Calculated properties

PBEsol on HSE06 geometries run on β-silicon nitride [P6₃/m], Ag-for-Si substitution, net charge +1, S = 2 spin state, roughly Cs-symmetric (remark: the ground state is unsure) finished: combined contribution of all silver atoms to the net spin magnetisation = 0.66 electrons, combined contribution of all nitrogen atoms to the net spin magnetisation = 3.25 electrons, combined contribution of all silicon atoms to the net spin magnetisation = 0.10 electrons
r2SCAN on HSE06 geometries run on wurtzite zinc(II) oxide [P6₃mc], Ag–Mg complex (Ag(Zn)–Mg(Zn)), spin-1/2 center with charge 0 and roughly C1 symmetry finished: combined contribution of all silver atoms to the net spin magnetisation = 0.37 electrons, combined contribution of all magnesium atoms to the net spin magnetisation = 0.00 electrons, combined contribution of all oxygen atoms to the net spin magnetisation = 0.58 electrons, combined contribution of all zinc atoms to the net spin magnetisation = 0.05 electrons
PBEsol on HSE06 geometries run on wurtzite AlN [P63mc], Ag on Al's site, charge 0, spin 1, about C1 symmetry finished: combined contribution of all silver atoms to the net spin magnetisation = 0.47 electrons, combined contribution of all aluminum atoms to the net spin magnetisation = 0.07 electrons, combined contribution of all nitrogen atoms to the net spin magnetisation = 1.46 electrons